First-principles data

BaIrF$_6$ (barium hexafluoroiridate(IV)) [R$\bar{3}$m] | r²SCAN | quadrupole coupling size (Ir): 820 MHz | highest NQR line (Ir): 411 MHz
BaLa2O4 [Pnma], interstitial Ba, in the growth that favours it most | r2SCAN with HSE06 band edges | formation energy with Fermi level at valence band top (charge +2): -2.72 eV
K$_3$NaTh$_2$O$_6$ [C2/c], substitutional vanadium on the thorium site, 4e site (0, 0.25, 0.25) | r2SCAN with HSE06 band edges | zero phonon line (hole capture at charge 0): 2.67 eV | relaxation energy (hole capture at charge 0): 1.07 eV | mean phonon energy (hole capture at charge 0): 55 meV | lower bound on the Huang Rhys factor (hole capture at charge 0): 19.5 | classical barrier to nonradiative capture (hole capture at charge 0): 0.60 eV | emission peak if radiative (hole capture at charge 0): 1.60 eV
Ca$_2$SnO$_4$ (calcium orthostannate) [Imma], substitutional chlorine on the oxygen site, Wyckoff site 8h, x = 0, y = 0.04, z = 0.25, growth conditions giving the lowest defect formation energy | r2SCAN with HSE06 band edges | formation energy with Fermi level in mid gap: 0.02 eV